{"formula": "ordered PbSnS1.5Te0.5", "sg": "P-1", "case": "(100) face, slab thickness = 13.8 Å", "xc": "r²SCAN+rVV10", "remark": "doubtful: the cells may differ in a second way, such as a distortion that only some of them made, so their differences needn't come from the stated change", "conduction band minimum below the vacuum level [eV]": 4.17}
{"formula": "NaCrF6", "sg": "Fm-3m", "case": "(001) surface, 12.2 Å film", "xc": "r²SCAN+rVV10", "net magnetic moment μ [μB/atom]": 0.12}
{"formula": "Ti3Mn5", "sg": "Im-3m", "xc": "MACE-MPA-0 (machine-learned potential)", "Hill-averaged shear modulus GH [GPa]": 71.48, "VRH Young's modulus [GPa]": 187.7, "C11 [GPa]": 283.7, "C12 [GPa]": 108.9, "C44 [GPa]": 62.47, "max. Γ phonon freq. (computed cell) [cm⁻¹]": 270.5}
{"formula": "InGa7P2As6", "sg": "Cmm2", "xc": "PBEsol", "calculated largest eigenvalue gap in the neighborhood of the Fermi level [eV]": 0.531, "calculated HOMO-LUMO energy gap ΔEHL [eV]": 0.531}
{"formula": "Sr3Au2Sn2", "sg": "C2/m", "case": "neutral Au antisite on the Sn site, calculated in a cell of 28 atoms", "xc": "HISS", "near-Fermi-level density of states (DOS, window half-width ≈ 0.4 eV) [states/eV per atom]": 0.366}
{"formula": "layered perovskite Sr2VO4", "case": "(100) face, slab thickness = 3.8 Å", "xc": "r²SCAN+rVV10", "work function [eV]": 1.87}
{"formula": "PdNi2Al3", "sg": "P4/mmm", "case": "(110) face, slab thickness = 10.3 Å", "xc": "v2-sregTM", "near-Fermi-level density of states (DOS, window half-width ≈ 0.2 eV) [states/eV per atom]": 0.449}
{"formula": "ordered In0.25Al0.75P0.5As0.5", "sg": "P-4m2", "case": "neutral As antisite on the P site, calculated in a cell of 32 atoms", "xc": "sX-LDA", "calculated largest eigenvalue gap in the neighborhood of the Fermi level [eV]": 1.617, "calculated HOMO-LUMO energy gap ΔEHL [eV]": 1.617}
{"formula": "Pd2Au2AgCu2", "sg": "C2/m", "case": "(001) surface, 5.9 Å film", "xc": "BEEF-vdW", "work function [eV]": 4.80}
{"formula": "PdAgO3", "sg": "Cmmm", "case": "S incorporated on the O sublattice (3-fold site), 1 out of 18", "xc": "HSE06", "near-Fermi-level density of states (DOS, window half-width ≈ 0.4 eV) [states/eV per atom]": 0.242}
{"formula": "TiPdNiSn", "sg": "F-43m", "xc": "MS2", "near-Fermi-level density of states (DOS, window half-width ≈ 0.4 eV) [states/eV per atom]": 0.590}
{"formula": "ordered SnS0.5Se1.5", "sg": "P2/m", "case": "ultrathin sheet, 2-layer slab", "xc": "HSE06", "valence band maximum below the vacuum level [eV]": 6.56}
{"formula": "PrCd2", "case": "(10-10)-oriented film, approximately 9 Å thick, with In on the outermost Cd sites", "xc": "MGGAC", "work function [eV]": 4.49}
{"formula": "HfRhAl", "sg": "Pnma", "case": "Sn incorporated on the Al sublattice, 1 out of 8", "xc": "HSE06", "near-Fermi-level density of states (DOS, window half-width ≈ 0.4 eV) [states/eV per atom]": 0.339}
{"formula": "CaCu2Zn2", "sg": "I4/mmm", "xc": "PBEsol", "lowest ω_opt(Γ) (< 0 if imaginary) [cm⁻¹]": 34.28}
{"formula": "Sr2TlSbO6", "sg": "R-3", "case": "neutral interstitial H atom, 30-atom simulation cell, with respect to the elemental phases", "xc": "LDA", "remark": "doubtful: it includes the strain energy of another functional's geometry", "defect formation enthalpy ΔHf [eV]": -0.60}
{"formula": "PdPbF6", "sg": "R-3m", "case": "(11-20) face, slab thickness = 3.7 Å", "xc": "HSE12s", "conduction band minimum below the vacuum level [eV]": 6.14}
{"formula": "MgAg2Cu", "sg": "Fm-3m", "case": "(110) face, slab thickness = 11.1 Å", "xc": "LDA", "near-Fermi-level density of states (DOS, window half-width ≈ 0.2 eV) [states/eV per atom]": 0.329}
{"formula": "Sc2Cu2Bi", "sg": "P4/mbm", "case": "neutral interstitial N atom, 30-atom simulation cell, with respect to the elemental phases", "xc": "PBEsol", "defect formation enthalpy ΔHf [eV]": -1.81}
{"formula": "ordered Ga0.5Al0.5P0.75Sb0.25", "sg": "Amm2", "case": "Sn incorporated on the Sb sublattice, 1 out of 4", "xc": "HSE06", "remark": "doubtful", "total spin moment ms of the cell [Bohr magnetons]": 0.000, "maximum site-projected spin moment [Bohr magnetons]": 0.000}
{"formula": "Co5Pt4Ni4", "sg": "I4/m", "xc": "EAM (force field)", "lowest ω_opt(Γ) (< 0 if imaginary) [cm⁻¹]": 69.18}
{"formula": "RhCu4Al5", "case": "(110)-oriented film, around 9 Å thick, {310} surface in the parent cubic setting, substitutional Ag on the outermost Cu sites", "xc": "r2SCAN", "near-Fermi-level density of states (DOS, window half-width ≈ 0.2 eV) [states/eV per atom]": 0.322}
{"formula": "Sc2AsO", "sg": "R-3m", "case": "Si incorporated on the As sublattice, 1 out of 7", "xc": "LDA", "near-Fermi-level density of states (DOS, window half-width ≈ 0.4 eV) [states/eV per atom]": 0.395}
{"formula": "Hf4Bi3Sb5", "sg": "Fmm2", "xc": "OFR2", "mixing enthalpy with respect to P4/nmm HfSb2 and P4/nmm HfBi2 [meV atom⁻¹]": 2.158}